First-principles data

Formula, Space group, Case, Functional, Result
(10-11) rhombohedral NiCo3Sn6Te6 surface, R-3, slab: large, "learned potential, on a structure that it relaxed and DFT didn't", "F adsorption energy from a machine-learned potential (geometry optimized with that potential, not DFT) -0.69 eV"
hexagonal Ti3Ga2B4, P-6m2, -, DFT-r2SCAN, bulk modulus B0 169 GPa